Computed values

Formula  Symmetry  System  Theory  Remark  Result
Ir2NiCu2Al3  Cmm2, no. 35  V_Cu^0, 32-atom cell, from the pure elements  BLYP  doubtful: it includes the strain energy of another functional's geometry  energy of formation 0.31 eV
Pd2Sn  P-62m, no. 189  (10-10) slab, 6.4 Å film  r²SCAN+SOC  -  electron work function 4.58 eV
La2ScFeO6  P-1  neutral La vacancy, 30-atom cell, from the pure elements  PBEsol  not the ground state; doubtful  energy of formation 7.52 eV
RhAl3  P63/mmc, no. 194  (0001) slab, 11.6 Å film  BLYP  -  near-Fermi-level density of states (DOS, window half-width ≈ 0.2 eV) 0.525 states/eV per atom
TiTa6W5  Immm  (001) surface, 6.8 Å film  r2SCAN  -  computed E_g 0.00 eV
Ga5NP4  Imm2, no. 44  (100) slab, 3.7 Å film  r2SCAN  -  specific surface energy 0.65 J/m²
CsMnF4  P4/n, no. 85  Zn_Mn, 1 in 4  PBEsol  -  energy of substitution 0.71 eV
Ba2MoO4  I4/mmm, no. 139  (001) slab, 20.2 Å film  CHGNet 0.3.0 (machine-learned potential)  -  specific surface energy 0.24 J/m²
Y4TaN5  I4, no. 79  -  PBEsol  -  near-Fermi-level density of states (DOS, window half-width ≈ 0.2 eV) 0.230 states/eV per atom; VRH shear modulus G 132.2 GPa; Hill Young's modulus E_H 315.6 GPa; C11 404.2 GPa; C12 99.00 GPa; C13 75.25 GPa
Pd3CuAu4  Cmmm, no. 65  -  PBEsol  -  formation energy -0.09 eV per atom
Mn3CrAl4B4  Cm, no. 8  -  PBEsol  -  mean nearest-neighbour (NN) distance of manganese for a coordination number of 6 2.108 Å; mean nearest-neighbour (NN) distance of chromium for a coordination number of 6 2.108 Å
HfMn6Ge6  P6/mmm  neutral Ge vacancy (site 3 of 3), 39-atom cell  r²SCAN+rVV10  -  near-Fermi-level density of states (DOS, window half-width ≈ 0.4 eV) 0.407 states/eV per atom; spin polarisation near the Fermi level -14.98 %; total spin moment m_s of the cell 40.55 Bohr magnetons; max. atomic spin moment m_s 2.580 Bohr magnetons
SrNi2Ge  R-3m  (10-10) surface, 9.4 Å film  r2SCAN  doubtful  near-Fermi-level density of states (DOS, window half-width ≈ 0.2 eV) 0.694 states/eV per atom
ScZrP2  R-3m, no. 166  Ta_Zr, 1 in 7  PBEsol  -  energy of substitution 1.74 eV
ordered Ge1.5Si1.5N4  P3, no. 143  Li_i^0, 28-atom cell, from the pure elements  r2SCAN  -  energy of formation 1.13 eV
MnFe15  Pm-3m, no. 221  -  r2SCAN  -  unit cell dimension a 5.702 Å
RuTlF6  R-3m, no. 166  (11-20) slab, 3.8 Å film  PBEsol  -  E_vac − E_VBM 7.45 eV
BaPt2In  R-3m, no. 166  (11-20) slab, 9.3 Å film  AM05  doubtful: it includes the strain energy of another functional's geometry  specific surface energy 0.97 J/m²
Cr3Si-type Mo3Pt  -  As_Pt, 6.25% As  HSE06  -  near-Fermi-level density of states (DOS, window half-width ≈ 0.4 eV) 0.748 states/eV per atom
ordered Ga0.75Al0.25Sb  P-4m2, no. 115  Cd_Ga (site 1 of 2), 1 in 12  PET-OMAD-S (machine-learned potential)  -  energy of substitution 0.62 eV
Sn2Si6C2Ge5P  Cm, no. 8  middle pair  r2SCAN  -  near-Fermi-level density of states (DOS, window half-width ≈ 0.4 eV) 0.144 states/eV per atom; pair association energy (negative favors association) 0.050 eV
HgZnSe2  I-42d  Ga substituting for Zn, 1 in 8  PET-MAD-S 1.6 (machine-learned potential)  -  energy of substitution 0.24 eV
Mn2Ag2AsS6  C2/m, no. 12  (110) slab, 15.2 Å film  LDA  not the ground state  net magnetic moment μ 0.51 Bohr magnetons per atom
AuBiOSe  P21  Te substituting for Se (site 1 of 2), 1 in 8  AM05  doubtful: it includes the strain energy of another functional's geometry  energy of substitution 0.33 eV
RhCo6Pt  P4/mmm, no. 123  V_Pt^0, 32-atom cell  r2SCAN  -  average outward displacement of the defect's nearest neighbors -0.077 Å; maximum host-atom displacement 0.113 Å
TiTaMn  I4mm  (110) surface, 10.7 Å film  LDA  doubtful: it includes the strain energy of another functional's geometry  specific surface energy 2.58 J/m²
TaWV2C4  P2/m, no. 10  -  r2SCAN  -  unit cell dimension a 5.229 Å; lattice parameter b 3.044 Å; unit-cell edge length c 5.264 Å
TaRuSi  Pnma  (010) surface, 5.8 Å film  r2SCAN  -  near-Fermi-level density of states (DOS, window half-width ≈ 0.2 eV) 0.857 states/eV per atom
ordered Ga0.5Al2.5N2P  P3m1, no. 156  -  vdW-DF3-opt2  -  computed gap between the highest occupied and lowest unoccupied levels 0.000 eV
SrTeF6  C2/m, no. 12  (010) slab, 9.5 Å film  HISS+SOC  -  computed E_g 4.83 eV
Li3Ca3Zn5Sn  Imm2, no. 44  -  AM05  -  V/N 20.1 Å3/atom
Y2I3  C2/m, no. 12  V_I^0 (site 3 of 3), 30-atom cell, I-rich  LDA  doubtful: it includes the strain energy of another functional's geometry  energy of formation 3.73 eV